thermal atomic layer deposition of Rh on Rh(111) from Rh(CH2CHCH2)(CO)2 and (CH3)2NNH2, with Rh(CH2CHCH2)(CO)2 dosed first, doses: 10 Pa for 2 s then 100 Pa for 10 s, with 5 s purges; a mean-field microkinetic model on rev-vdW-DF2 (worse than guessing on published processes) (remark: this model missed its lab check; the model has no sink for the precursor's carbon, so any that stays limits growth; by-products leave only because the model's crowding weakens their binding; self-limited growth, with solid C favoured; the cycles swing, perhaps falsely, and their mean is taken); net Rh GPC at 200 °C: 0.31 atoms/nm²